Simulation summary

According to SevenNet-l3i5 (machine-learned potential), Cs2CdCl3F (I4mm) (remark: doubtful: the cell and its end members may not have kept one structure) has an energy of mixing from Cs2CdCl4 and Cs2CdF4 in the I4/mmm structure of 46.14 meV/atom.